Crystal	Symmetry	Case	Functional	Remark	Result
intermetallic MnIrPt<sub>6</sub>	I4/mmm	-	r2SCAN	-	magnetization M 0.00 μB/atom
TaMoCo3Cu	R3m	-	PBEsol+DMFT	-	largest screened d-shell local moment in the paramagnetic phase 0.520 μ_B; max. d-shell μ<sub>inst</sub> 1.832 μ_B; quasiparticle mass enhancement 1.638
B6P3NSb2	P3m1	-	LAK	-	average DOS within approximately ±0.4 eV of the Fermi level 0.069 states/eV per atom
K2NbVS4	P-6m2	-	HSE06	doubtful	directional harmonic mean hole mass ⟨1/m<sub>h</sub>*⟩⁻¹ 0.501 m_e
Cd8 S5 Se2 Te1	P3m1	-	Stillinger-Weber (force field)	-	bulk modulus K 57 GPa
HfFePd6	P4/mmm	-0.8% biaxial strain in the (001) plane	HSE12s	-	average DOS within approximately ±0.2 eV of the Fermi level 0.183 states/eV per atom; spin polarisation in the vicinity of the Fermi level 3.55 %; largest single-site spin moment (m<sub>max</sub>) 4.088 μ_B
Pb6SSe4Te	P3m1	-1.2% biaxial strain in the (0001) plane	SevenNet-0 (machine-learned potential)	-	energy difference ΔE with respect to the unstrained lattice 1.327 meV atom⁻¹; average in-plane stress (tensile positive) -0.588 GPa
Pb<sub>7</sub>SnS<sub>8</sub> (lead tin sulfide)	Fm-3m	-	r2SCAN	-	bulk modulus K 58 GPa